Q: What does r2SCAN give for HgCdGeO₄ [Cmcm]?
A: The (V_xx − V_yy)/V_zz at the Ge site is 0.29.

Q: What does r2SCAN give for 193Ir Mössbauer spectroscopy of LaMg₄Ir₂ [P4₂/mnm]?
A: The Ir quadrupole splitting is -3.49 mm/s, the principal component of the electric field gradient at the iridium site is -22.6 ×10²¹ V/m² and the (V_xx − V_yy)/V_zz at the Ir site is 0.12.

Task: estimate the r2SCAN+SOC result for CrNi₂Rh₃ [Cmmm].
Answer: Cr orbital moment for magnetization along the c axis 0.002 μ_B and Cr orbital moment for magnetization along the a axis 0.012 μ_B

Q: What does HSE06+SOC give for Bi₄SnTe₇ [P3̄m1]?
A: The intrinsic Seebeck coefficient at 600 K is 15 μV K⁻¹ and the intrinsic Seebeck coefficient at 900 K is -20 μV K⁻¹.

Q: What does GW (G₀W₀@r2SCAN) give for PaOBr3 [C2/m]?
A: The theoretical direct gap E_g^dir is 3.78 eV, the QP weight at the VBM is 0.76, the Z(CBM) is 0.68, the theoretical electronic band gap E_g with SOC included is 3.55 eV and the theoretical minimum direct band gap with spin-orbit coupling is 3.55 eV.

Q: What does r2SCAN+SOC give for C₂₈H₃₂MnN₁₀O₈ [P1̄]?
A: The MCA constant is 0.0027 MJ/m³.

Task: estimate the r2SCAN result for Ag₅Hg₄P₈Cl₅ [C2/m].
Answer: principal component of the electric field gradient at the mercury site -67.1 ×10²¹ V/m², (V_xx − V_yy)/V_zz at the Hg site 0.04, Hg NQCC (absolute value) 628 MHz and highest nuclear quadrupole resonance frequency of mercury 314 MHz

Q: What does r2SCAN give for RbIn(SeO₄)₂ [R3̄] (T/K = 300)?
A: The lattice thermal conductivity is 1.3 W/m·K, the isotopically pure lattice thermal conductivity is 1.3 W/m·K, the thermal diffusivity α (lattice only) is 0.66 mm²/s and the anharmonic linewidth/frequency (heat-capacity-weighted, %) is 4.0.

Task: estimate the HSE06+SOC result for electrons as charge carriers in Ba₃(BO₃)As [P6₃/mmc].
Answer: maximum PF/τ at 900 K 48 ×10¹⁰ W/(m K² s)

Q: What does r2SCAN+SOC give for Ta₄FeRu₃ [I4/mmm]?
A: The Ta orbital magnetic moment (spin quantization axis along [110]) is 0.012 μ_B and the Fe orbital magnetic moment (spin quantization axis along [110]) is 0.076 μ_B.

Task: estimate the r2SCAN+SOC result for Ba3RhO5 [P4/mbm].
Answer: MCA constant -0.30 MJ/m³ and magnetocrystalline energy -0.30 meV per magnetic atom

Q: What does r2SCAN+SOC give for electrons as charge carriers in Bi₂TeSe₂ [R3m] (remark: The undoped crystal's own electrons and holes change the coefficient by 10 μV/K or more up to 10¹⁸ per cm³ at 300 K, up to 10¹⁹ at 600 K and up to 10²⁰ at 900 K, and the second set's often at heavier doping and lower temperature too. Those values hang on the gap, and on giving electrons and holes the same relaxation time. r2SCAN usually makes a gap too narrow. HSE06 gives these bands a gap of 0.05 eV)?
A: The Seebeck coefficient (1e+18 cm⁻³ doping, 600 K) is -21 μV K⁻¹.

Q: What does r2SCAN give for Zr3NiIrAuAl3 [P-6]?
A: The principal component of the electric field gradient at the gold site is 19.4 ×10²¹ V/m², the (V_xx − V_yy)/V_zz at the Au site is 0.00, the Au NQCC (absolute value) is 257 MHz and the highest nuclear quadrupole resonance frequency of gold is 128 MHz.

Task: estimate the r2SCAN result for 193Ir Mössbauer spectroscopy of La₂Ir₂Al [Cmce].
Answer: Ir quadrupole splitting -4.22 mm/s, principal component of the electric field gradient at the iridium site -27.1 ×10²¹ V/m² and (V_xx − V_yy)/V_zz at the Ir site 0.22

Task: estimate the r2SCAN+U shifted to the HSE06 gap result for Li₄FeZrO₆ [C2].
Answer: coefficient of direct absorption for 589 nm light 9.4 per μm

Task: estimate the r2SCAN result for CaYPdPt [Amm2].
Answer: principal component of the electric field gradient at the platinum site 16.7 ×10²¹ V/m² and (V_xx − V_yy)/V_zz at the Pt site 0.02